| Compound | Space group | System | Theory | Remark | Result |
|---|---|---|---|---|---|
| an O vacancy near the interface of amorphous ZrO2 on amorphous SiO2 | - | 2.7 Å into the amorphous ZrO2 from interface 1, at a site bonded to 3 Zr | HISS | one site in one model; shallow levels aren't counted; includes a wider rearrangement of the stack; a lower structure may be missing | equilibrium trap charge state with EF at Ev of a-ZrO2 2 e; q(EF = E_CBM), a-ZrO2 0.00 e |
| cleavage of bromine from surface-bound SiH2Br2, with SiH2Br and Br both staying adsorbed, on NbSi2(10-12) terminated by silicon | - | - | harmonic transition-state theory on rev-vdW-DF2 | this method missed its lab check on barriers; it probably has a faster way to split | log10 of the rate constant of the forward reaction in s⁻¹ at 200 °C 11.1; log10 of the rate constant of the forward reaction in s⁻¹ at 300 °C 11.4; log10 of the rate constant of the forward reaction in s⁻¹ at 400 °C 11.6; log10 of the reverse reaction rate per site in s⁻¹ at unit coverages and 300 °C 4.3; log10 of the reaction probability per incident gas molecule at 300 °C 0.0 |
| gas-phase dissociation Me2SO → CH3SO + CH3 | - | parent molecule: dimethyl sulfoxide | PBE0-D3(BJ)//ωB97X-D3(BJ) | not checked against measurements | bond dissociation energy D_0 2.17 eV |
| gas-phase reaction CaCl2 → CaCl + Cl | - | - | a collision-limit estimate on ωB97M-V//PBE0-D3(BJ) | not checked against measurements | log10(k∞,max/s⁻¹) at 200 °C -38.1; log10(k∞,max/s⁻¹) at 300 °C -28.6; log10(k∞,max/s⁻¹) at 400 °C -21.9 |
| intermetallic BaCu2Ga | R-3m, no. 166 | r2SCAN lattice parameters and atomic positions | LAK + Boltzmann transport with a constant mean free path | the same calculation in r2SCAN missed its lab check; so anisotropic that a polycrystal's value can lie far from the mean | single-band carrier concentration at 295 K from the absolute value of the mean RH 3.91 ×10²² cm⁻³; ratio of Hall mobility to mean free path (in nm) at 295 K 1.10 cm² V⁻¹ s⁻¹ |
| acid dissociation [Ce(C6H4O2)(H2O)7]⁺ ⇌ [Ce(C6H4O2)(OH)(H2O)4] + 2 H2O + H⁺ in water | - | ligand, in any protonation state: catecholate | PBE0-D3(BJ)/SMD//B3LYP-D4 with no outer waters and a literature proton hydration energy | the same calculation in ωB97M-V/SMD missed its lab check; the method's mean absolute error on like measurements is 4.1 log units | acid ionization constant (pK_a) at 25 °C 11.1 |
| near-interfacial nitrogen vacancy in the Al2O3/GaN(0001) system | - | 3.5 Å into the GaN from interface 2, the N face, (000-1), of GaN against Al2O3, at a site bonded to 4 Ga, Fermi level at the VBM of GaN, against N2 molecules | HISS | one site in one model; not checked against measurements | E_f (q = +2) -0.18 eV; E_f (q = +1) 0.84 eV; E_f (q = 0) 4.46 eV; E_f (q = -1) 8.02 eV |
| 180° DW on (21-30) in wurtzite-type Al0.667Y0.333N | - | IDB* inversion domain boundary, kinks every 2½ unit cells, wall step by motion of these kinks, one realization of random disorder on 216 sites | r2SCAN+rVV10 | not checked against measurements | DW energy 219 mJ/m² |
| a shorted capacitor of tetragonal (P4mm) PbTiO3 (001) between SrO-ended SrRuO3(001) electrodes | - | 9 cation planes thick, ending in TiO2, cubic perovskite SrRuO3 strained to fit the film, abrupt single-domain model, polarity named as it started, planes counted from the interface that the polarization points away from | r2SCAN+rVV10 | not checked against measurements; the film lost most of its polarization as it relaxed | mean QTAIM charge of the cations in cation plane 7 2.33 e; mean QTAIM charge of the cations in cation plane 8 1.44 e; mean QTAIM charge of the cations in cation plane 9 2.32 e |
| c-Si | - | B_Si, defect with full tetrahedral symmetry, q = -1 | PBEsol at r2SCAN's lattice | - | ⟨d(B–Si)⟩ (defect B, 4 neighbors, 64-site cell, 1 k-point) 2.083 angstrom |
| an isolated pair of neutral He and Rh atoms | - | lowest electronic state found, spin-unrestricted | scalar-relativistic r2SCAN | - | mean-square total spin ⟨S²⟩ at a distance of 0.3 Å 0.75; mean-square total spin ⟨S²⟩ at a distance of 0.35 Å 0.75; mean-square total spin ⟨S²⟩ at a distance of 0.4 Å 0.75; mean-square total spin ⟨S²⟩ at a distance of 0.45 Å 0.75; mean-square total spin ⟨S²⟩ at a distance of 0.5 Å 0.75; mean-square total spin ⟨S²⟩ at a distance of 0.6 Å 0.75 |
| wurtzite GaN | P63mc | Nb on Ga's site, net spin 0 μB at charge +2 and 1 μB at charge +1 | DFT (r2SCAN) | - | ΔQ (+2/+1) 1.39 amu^½ Å; max. atomic displacement, +2/+1 0.10 angstrom |
| gaseous HfI2⁻ | - | anion of: hafnium diiodide | ωB97M-V//ωB97X-D3(BJ) | - | ground-state multiplicity 2 |
| solid Ti(C8H11)Br3 (C8H11 has SMILES Cc1cc[c-](C)c1C) | - | molecular crystal, space group P-1, 2 formula units per primitive cell | r2SCAN+rVV10//rev-vdW-DF2 | the same calculation in rev-vdW-DF2 missed its lab check on differences between like compounds | E_sub (no ZPE or thermal corrections) 108.5 kJ/mol; molar sublimation enthalpy Δ_subH_m(298 K) 104.4 kJ/mol |
| elementary step CH2* + * → CH* + H* on Ru(10-15) | - | - | rev-vdW-DF2 | - | C-H bond length in the transition state (breaking bond) 1.52 angstrom; abs(ν_imag) at the TS, rigid slab 758 cm-1; Bader charge on the adsorbate in the transition state (net) -0.52 e; change in forward activation energy on including zero-point energy -0.08 eV |
| reaction Ru(dmbd)(CO)3* → Ru(CO)3* + dmbd* on Ru/Si-terminated CsCl-type RuSi(110) | - | dmbd: 2,3-dimethylbutadiene | harmonic transition-state theory on r2SCAN+rVV10//rev-vdW-DF2 | the same calculation in rev-vdW-DF2 missed its lab check on barriers; the path may rise further; only an estimate, as no saddle converged | log10 of the rate constant of the forward reaction in s⁻¹ at 200 °C 5.8; log10 of the rate constant of the forward reaction in s⁻¹ at 300 °C 6.9; log10 of the rate constant of the forward reaction in s⁻¹ at 400 °C 7.6; log10 of the reverse reaction rate per site in s⁻¹ at unit coverages and 300 °C -7.5; log10 of the reaction probability per incident gas molecule at 300 °C -2.2 |
| β-Ga2O3 | C2/m | Na on Ga's site, octahedral Ga site, charge -2, no free-carrier scattering, 1e20 defects/cm³, averaged over directions | r2SCAN + T-matrix and Boltzmann transport | this method missed its lab check on dopants that give free carriers; the defect's scattering is probably a little low | phonon thermal conductivity kph at 300 K for a Casimir length of 20 nm 5.52 W/m·K; phonon thermal conductivity kph at 300 K for a Casimir length of 100 nm 8.88 W/m·K; phonon thermal conductivity kph at 300 K for a Casimir length of 1000 nm 13.5 W/m·K |
| O vacancy defect near the interface of an amorphous Al2O3 film with a β-Ga2O3(-201) substrate | - | 1.1 Å into the β-Ga2O3 from interface 1, total charge +2, reaction: H in the O vacancy + H on a nearby anion → the vacancy + H2 | hybrid DFT (HSE06) | one path at one site in one model; not checked against measurements | reverse reaction barrier 0.22 eV |
| bare MgO(100) | - | N atom (bonded to 3 Si, and to Mg of the surface) of intact adsorbed trisilylamine, coverage 0.71 per nm² | PBEsol ΔSCF on r2SCAN+rVV10 geometries | its lab check passed, but had no case like this; at best metastable, as a reacted form is lower | binding energy Eb of the nitrogen 1s level with respect to the vacuum level of the surface without adsorbates (calibrated to one measured line) 402.46 eV |
| reaction Mo(CH2CHCH2)Cp(CO)* → Mo(CH2CHCH2)(Cp)* + CO* on Mo(110) | - | - | optB88-vdW//rev-vdW-DF2 | this method puts whole depositions too far uphill | surface reaction energy ΔE, each adsorbate in its own cell 0.33 eV |
| gaseous Co(CO)2(NO)(SMe2) | - | - | PBE0-D3(BJ) | - | Co-C bond distance, center to ligand 1.791 angstrom; Co-N bond distance, center to ligand 1.671 angstrom; Co-S bond distance, center to ligand 2.281 angstrom; q(Co) of the central atom, IAO 0.65 e; net atomic charge of the central cobalt atom by Bader partitioning 0.70 e |
| Co(acac)2 adsorbed on Co/Si-terminated CoSi(100) | - | acac: acetylacetonate | rev-vdW-DF2 | - | minimum bond length from adsorbed-species cobalt to surface silicon 2.32 angstrom; shortest cobalt-cobalt bond from adsorbate to surface 2.70 angstrom; minimum bond length from adsorbed-species oxygen to surface cobalt 2.09 angstrom; minimum bond length from adsorbed-species carbon to surface cobalt 2.17 angstrom; longest intra-adsorbate C-C bond length 1.50 angstrom; maximum Co–O bond distance in the adsorbate 1.89 angstrom |
| conversion of Ta(NH)Br5* to Ta(HBr)NBr4* on N-terminated ε-TaN(10-11) | - | - | rev-vdW-DF2 | this method missed its lab check; only an estimate, as no saddle converged | forward activation barrier from the adsorbed reactant 1.16 eV |
| perovskite SrTiO3 | - | (111) film clamped to the lattice of LaNiO3, space group C2/m, pseudocubic axes a ≤ b ≤ c | DFT (PBEsol) | the same calculation in PBEsol on the r2SCAN+rVV10 structure missed its lab check | optical dielectric constant along the a axis 6.26; high-frequency dielectric constant along b 6.35; ε^∞_cc 6.35 |
| 3C-SiC | F-43m | Ru migration by the interstitial mechanism, path: the lowest for long-range travel, charge +2 | DFT (r2SCAN) | a rival form or path lies close; not checked against measurements | migration barrier at a hydrostatic volumetric strain of -1.5% 3.208 eV; migration barrier at a hydrostatic volumetric strain of +1.5% 3.086 eV; activation energy for migration in the most favorable orientation, (001) biaxial strain of -2% 3.138 eV; activation energy for migration in the most favorable orientation, (001) biaxial strain of +2% 2.902 eV; migration energy at -1% strain under uniaxial stress along [110], most favorable orientation 3.112 eV; migration energy at +1% strain under uniaxial stress along [110], most favorable orientation 3.072 eV |
| reaction star-C4* → CCC* + C* on Ni-terminated δ-Ni2Si(100) (axes b < a < c) | - | star-C4: three bare carbon atoms around a fourth | rev-vdW-DF2 | this method missed its lab check; the surface itself rearranges | forward activation barrier from the adsorbed reactant 0.84 eV |
| O vacancy at the 180° domain wall on (110) in polar orthorhombic (Pca2₁) HfO2 | - | with the tetragonal pattern reversed and the polar layers in register, charge 0, defect at (0.25, 0.75, 0.25) of the non-polar parent's cell, 3-fold O site, one defect per 73 Å² of wall, wall moving with oxygen crossing the cation plane | LDA on r2SCAN+rVV10 geometries | not checked against measurements; depends on the cell's width | barrier to the wall stepping through the defect in the more favorable direction 0.246 eV; domain-wall step barrier through the defect, harder direction 0.496 eV; maximum cumulative energy rise as the domain wall passes the defect, easier direction 0.578 eV; overall DW propagation barrier across the defect site (harder direction) 0.579 eV; energy barrier for moving the defect-free domain wall over the same wall area 0.271 eV |
| reaction H2* + Br* → HBr* + H* on Si-terminated C54-TiSi2(111) | - | - | harmonic transition-state theory on rev-vdW-DF2 | this method missed its lab check on barriers; DFT didn't follow the whole path | base-10 logarithm of the per-site forward rate constant in s⁻¹ at 200 °C and unit coverages 0.4; base-10 logarithm of the per-site forward rate constant in s⁻¹ at 300 °C and unit coverages 2.0; base-10 logarithm of the per-site forward rate constant in s⁻¹ at 400 °C and unit coverages 3.0; log10 of the reverse reaction rate per site in s⁻¹ at unit coverages and 300 °C 10.9 |
| amorphous Al2O3 with 7.2×10¹⁴ OH/cm² | - | methoxo(methyl)bis(methylcyclopentadienyl)hafnium adsorbed, 2.22 nm² periodic slab model | transition-state theory on optB88-vdW//r2SCAN+rVV10 | not checked against measurements; includes a rearrangement of the surface; one patch of a glass that a learned potential made; the slab has a lower form | activation energy of non-dissociative desorption at 250 °C (Arrhenius) 1.38 eV; lg(k_des/s⁻¹), molecular desorption, T = 150 °C 6.3; lg(k_des/s⁻¹), molecular desorption, T = 250 °C 9.4; lg(k_des/s⁻¹), molecular desorption, T = 350 °C 11.5; lg(k_des/s⁻¹), molecular desorption, T = 450 °C 13.0 |
| indium gallium zinc oxide (InGaZnO4) | P2/m, no. 10 | (Sn_Ga–Li_Zn) defect complex, ordered cation arrangement, most stable geometry at each charge q | hybrid DFT (HSE06) | not checked against measurements | relaxation volume ΔV_rel of the +1 charge state, Fermi energy at the valence band edge 8.6 Å³; relaxation volume of the defect with charge +1, electron chemical potential at the CBM 12.3 Å³ |
| wurtzite GaN with Sc on 41.7% of the cation sites | - | (0001) film at +2% biaxial strain, one quasi-random Ga28Sc20N48 cell | HSE06 on r2SCAN+rVV10 geometries | this method missed its lab check | calculated band gap Eg (counting any defect levels) 3.47 eV |
| gas-phase dissociative ionization e⁻ + SiF3(StBu) → SiF3⁺ + StBu + 2 e⁻ | - | - | B2GP-PLYP-D3(BJ)//ωB97X-D3(BJ) | not checked against measurements | thermodynamic threshold energy at 0 K 13.12 eV |